Calculated properties

We ran rev-vdW-DF2//r2SCAN+rVV10 on the reaction AlMe3 → C3H8Al* + H* (by C-H scission; AlMe3 = trimethylaluminium) on bare ruthenium(0001) (cell footprint 1.01 nm²) (remark: r2SCAN+rVV10 missed its lab check on barriers; a lower path may exist) and found that its activation energy Ea referenced to the adsorbed state is 0.52 eV and its transition-state energy referenced to the reactants at infinite separation is -1.29 eV.
When the etch step Cl2(g) → Cl (near the surface, with no covalent bond to it) + Cl (on a further Si), with none of the surface's bonds parted (the first reaction of Cl2 near the Si-Ge back bond of (*Ge)SiCl3; once the site has reacted with 2 Cl2; Ge in place of three of the site's Si neighbours) on dimer-reconstructed Si(100)-(2×1) surface with each dimer atom capped by one Cl (simulation cell with a 1.18 nm² cross-section parallel to the surface) is calculated with RPBE//r2SCAN+rVV10 (remark: r2SCAN+rVV10 missed its lab check on barriers; a higher saddle may lie on the way; another bond may react more easily; includes the strain of a crowded layer), the activation energy Ea, referenced to the adsorbed state is 1.93 eV, the energy of the TS referenced to the separated reactants is 2.04 eV and the max_(i<j) (Ej − Ei) along the reaction path is 2.04 eV.
When the reaction Si-Si + NH3 → Si-NH2 + H-Si of one molecule with one Si-Si bond in a-SiO_x with x = 1.5 (simulation cell: Si44O66) (at one 2.34 Å bond picked as typical, with the attacked Si bonded to 2 O and 2 Si, and the leaving Si to 4 Si at angles of 96°, 97° and 104° to the bond) is calculated with r2SCAN on r2SCAN+rVV10 geometries (remark: barely checked against measurements; the glass is a bond-switching model; other bonds change too; probably about 0.2 eV too low, to judge by coupled cluster on molecules; the highest of 2 saddles; includes the molecule's move from another atom, where it may react more easily), the activation energy Ea from the lowest-energy pre-reaction state at the bond is 3.24 eV.
When the reaction RuCpEt(CO)2 → Ru(C5H5)Et(CO)* + CO* (RuCpEt(CO)2 = dicarbonyl(cyclopentadienyl)(ethyl)ruthenium) on bare Cu(111) (0.88 nm² cell) is calculated with optB88-vdW//r2SCAN+rVV10 (remark: r2SCAN+rVV10 missed its lab check on barriers), the activation energy Ea referenced to the adsorbed state is 0.57 eV and the transition-state energy referenced to the reactants at infinite separation is -0.23 eV.